{"compound": "AuP3O8", "space_group": "C2/m", "method": "DFT-r2SCAN", "median energy of the optical transitions [eV]": 12.10}
{"compound": "MgSnF₆", "space_group": "P-31c", "method": "DFT-r2SCAN", "median energy of the optical transitions [eV]": 14.64}
{"compound": "ordered GaP₀.₂₅As₀.₂₅Sb₀.₅", "space_group": "Amm2", "system": "P = 1 GPa", "method": "r²SCAN+rVV10", "median energy of the optical transitions [eV]": 3.812}
{"compound": "BaAlInPo₄", "space_group": "I222", "method": "DFT-PBEsol", "median energy of the optical transitions [eV]": 3.114}
{"compound": "Pb3CdSe4", "space_group": "Amm2", "system": "at 2 GPa", "method": "evGW0@PBEsol", "median energy of the optical transitions [eV]": 3.159}
{"compound": "Cu2CdSiTe4", "space_group": "Fmm2", "method": "mBJ", "median energy of the optical transitions [eV]": 3.979}
{"compound": "SnGe₂Br₆", "space_group": "C2/m", "method": "rev-vdW-DF2", "median energy of the optical transitions [eV]": 4.700}
{"compound": "rhombohedral Ba₂BiTaO₆", "system": "P = 2 GPa", "method": "EV93", "median energy of the optical transitions [eV]": 6.906}
{"compound": "MgC₂", "space_group": "P4₂/mnm", "method": "DFT (LDA)", "median energy of the optical transitions [eV]": 6.347}
{"compound": "ordered Hf₀.₂₅Zr₀.₇₅S₁.₅Se₀.₅", "space_group": "P3m1", "method": "rev-vdW-DF2", "median energy of the optical transitions [eV]": 2.951}
{"compound": "cubic antiperovskite Ca3GeO", "space_group": "Pm-3m", "system": "+3% biaxial strain in the (001) plane", "method": "mTASK", "remark": "doubtful", "median energy of the optical transitions [eV]": 3.928}
{"compound": "ordered Sr₀.₅Ca₀.₅Se₂", "space_group": "P4/nbm", "system": "at the lattice parameters of SrCaTe₄", "method": "DFT-r2SCAN", "median energy of the optical transitions [eV]": 5.022}
{"compound": "InNbP₂O₈", "space_group": "C2/m", "system": "P = 3 GPa", "method": "Hartree-Fock", "median energy of the optical transitions [eV]": 16.04}
{"compound": "CaNbVO₆", "space_group": "P-1", "system": "P-1 configuration, 33% heteroatomic pairs", "method": "DFT-HSE06", "median energy of the optical transitions [eV]": 8.296}
{"compound": "KBrI6", "space_group": "R-3m", "method": "DFT-PBEsol", "remark": "doubtful", "median energy of the optical transitions [eV]": 2.349}
{"compound": "Ga₂Al₂NAs₃", "space_group": "P-4m2", "method": "DFT-PBEsol", "median energy of the optical transitions [eV]": 4.157}
{"compound": "downeyite (SeO₂)", "method": "MGGAC", "median energy of the optical transitions [eV]": 7.814}
{"compound": "SrCrO₄", "space_group": "Pnma", "system": "at the lattice parameters of BaCrO₄", "method": "r²SCANh", "median energy of the optical transitions [eV]": 7.177}
{"compound": "Li₂SrGeSe₄", "space_group": "I-42m", "method": "GAM", "median energy of the optical transitions [eV]": 5.435}
{"compound": "Sr2ZrSnO6", "space_group": "P4/mmm", "method": "MS1", "median energy of the optical transitions [eV]": 9.109}
{"compound": "SiNH₆F", "space_group": "R3m", "system": "P = 2 GPa", "method": "rev-vdW-DF2", "median energy of the optical transitions [eV]": 9.865}
{"compound": "Al₂F₃", "space_group": "C2/m", "system": "at the lattice parameters of In₂F₃", "method": "DFT-PBEsol", "median energy of the optical transitions [eV]": 1.657}
{"compound": "ordered Ga₀.₅Al₀.₅P₀.₆₂₅As₀.₃₇₅", "space_group": "Pmm2", "system": "P = 8 GPa", "method": "mBJ", "median energy of the optical transitions [eV]": 5.388}
{"compound": "SrPbMgH₆", "space_group": "P3m1", "system": "+3.6% [0001]/[1-100] shear strain", "method": "DFT-r2SCAN", "median energy of the optical transitions [eV]": 4.794, "energy relative to the unstrained cell [meV/atom]": 1.099, "shear stress [GPa]": 0.805}
{"compound": "InLaGe2O7", "space_group": "C2/m", "method": "DFT-r2SCAN", "median energy of the optical transitions [eV]": 10.05}
{"compound": "beta-PbO", "space_group": "Pbcm", "method": "LAK", "median energy of the optical transitions [eV]": 5.312}
{"compound": "BaSrAgSb", "space_group": "F-43m", "system": "at the lattice parameters of BaSrAgBi", "method": "DFT-r2SCAN", "median energy of the optical transitions [eV]": 1.155}
{"compound": "BaZrTiO5", "space_group": "C2/c", "method": "DFT-PBEsol", "median energy of the optical transitions [eV]": 7.406}
{"compound": "WSBr4", "space_group": "P-1", "system": "on the lattice of WSCl4", "method": "MS0", "median energy of the optical transitions [eV]": 3.377}
{"compound": "YInCl₆", "space_group": "C2/m", "method": "HSE06+D3(BJ)", "median energy of the optical transitions [eV]": 10.16}
{"compound": "CsMgIrCl₆", "space_group": "P312", "method": "DFT-r2SCAN", "median energy of the optical transitions [eV]": 9.726}
{"compound": "RbCO", "space_group": "I4/mmm", "method": "DFT-PBEsol", "median energy of the optical transitions [eV]": 8.100}